[r2SCAN+U] TiNbO4 in Cm, No. 8: effective mass of holes in the b direction = 1.3 m₀, hole effective mass along [101] = 1.6 m₀, hole mass mh at 12 degrees from [10−1] = 9.5 m₀
[r2SCAN+U+rVV10] CrGe2F6 in C2/c, No. 15: Néel transition temperature = 8.3 K, magnetic transition temperature from mean-field theory (MFT) = 21 K, paramagnetic Curie–Weiss temperature = 17 K, bandwidth of spin-wave excitations = 5.1 meV, maximum spin wave speed c_max = 0.34 km/s, minimum spin-wave velocity = 0.18 km/s
[DFT (r2SCAN)] Sc2Ni2Cu in Immm: Sc 3d orbital occupancy per atom = 1.9, DOS-weighted average of E − EF over occupied Sc 3d states = -2.16 eV, Ni 3d orbital occupancy per atom = 8.9, DOS-weighted average of E − EF over occupied Ni 3d states = -2.12 eV, Cu 3d orbital occupancy per atom = 9.7, DOS-weighted average of E − EF over occupied Cu 3d states = -3.18 eV
[DFT (r2SCAN)] La2Cu2In in P4/mbm, No. 127 (remark: metallic, and in good metals electrons carry most of the heat): electronic thermal conductivity κe at 300 K estimated using the Wiedemann-Franz law = 9.4 W m⁻¹ K⁻¹, Pugh ratio (K/G) = 2.84, longitudinal sound velocity = 3.57 km/s, transverse speed of sound = 1.75 km/s, Debye-averaged speed of sound = 1.96 km/s, θD = 202 K, κ_min = 0.47 W m⁻¹ K⁻¹
[r2SCAN+rVV10] Eu8(CN)(CN2)3I9 in P3m1, No. 156: magnetic moment = 2.00 μB per atom
[DFT (r2SCAN)] Ba2Pd4In3Sb in P-4m2, No. 115: ε′(633 nm) = -13, imaginary permittivity ε″ at 633 nm = 12
[DFT (r2SCAN)] MgNi2Sn in Fm-3m, 119Sn Mössbauer spectrum: Sn isomer shift δ (vs. CaSnO3 or SnO2) = 1.29 mm/s, quadrupole splitting ΔEQ of Sn = 0.00 mm/s
[DFT (r2SCAN)] Li2PbGeSe4 in I-42m: NN Ge–Se separation = 2.36 angstrom, NN Li–Se separation = 2.57 angstrom, NN Pb–Se separation = 3.21 angstrom
[DFT (r2SCAN)] Y3Al4Sn2 in C2/m, No. 12: plasma energy = 3.58 eV, root-mean-square Fermi velocity = 5.74 ×10⁵ m/s, resistivity–mean free path product (ρλ) = 24.0 ×10⁻¹⁶ Ω m², min. plasma freq. = 3.01 eV, largest principal plasma frequency = 4.02 eV, product of resistivity and electron mean free path along the most favourable axis = 20.3 ×10⁻¹⁶ Ω m²
[r2SCAN+U] NiAl2O4 in Imma, No. 74: theoretical direct band gap = 4.04 eV
[DFT (r2SCAN)] wolframite-type GaTaO4: me* = 1.00 m₀
[r2SCAN shifted to the HSE06 gap] Bi2RuO6 in C2/m: refractive index at 589 nm for light polarized along b = 2.99, n at 589 nm along the indicatrix axis 7° from the crystallographic c axis = 2.87, index of refraction at 589 nm approximately perpendicular to the bc-plane = 3.30